Computed values

| Formula | Symmetry | System | Theory | γ_surf [J/m²] |
|---|---|---|---|---|
| YScSn | P4/nmm | (101)-oriented surface, 7.7 Å thin film | r2SCAN | 1.45 |